Simulation summary

amorphous Al2O3 with 7.2×10¹⁴ OH/cm², bis(cyclopentadienyl)cobalt adsorbed, 1.11 nm² surface unit cell; optB88-vdW//r2SCAN+rVV10 (remark: not checked against measurements; one patch of a glass that a learned potential made; the slab has a lower form); energy of molecular adsorption, with negative values meaning bound -1.02 eV
amorphous SiO2 with 4.1 OH per nm², RuO4 adsorbed on a full inhibitor layer of trimethoxy(propyl)silane (bound by Si(nPr)(OMe)3 + H* → SiC5H13O2* + CH4O; 2.8 per nm²), 1.45 nm² cell; HSE06-D3(BJ)//r2SCAN+rVV10 (remark: not checked against measurements; one patch of a glass that a learned potential made; the slab has a lower form); energy of molecular adsorption, with negative values meaning bound -0.38 eV
clean Cu(111), tetrakis(dimethylamido)hafnium adsorbed on a full inhibitor layer of acetic acid (bound by AcOH → C2H3O2* + ½ H2; 6.7 per nm²), less one molecule per cell,, 1.48 nm² surface unit cell; optB88-vdW//r2SCAN+rVV10 (remark: not checked against measurements); energy of molecular adsorption, with negative values meaning bound -0.98 eV
amorphous InGaZnO4 with 6.9×10¹⁴ OH/cm², MoO2Cl2 adsorbed on a full inhibitor layer of (dimethylamino)trimethylsilane (bound by SiMe3(NMe2) + H* → SiC3H9* + C2H7N; 3.4 per nm²), 1.16 nm² surface unit cell; r2SCAN+rVV10 (remark: not checked against measurements; one patch of a glass that a learned potential made; the slab has a lower form); energy of molecular adsorption, with negative values meaning bound -0.32 eV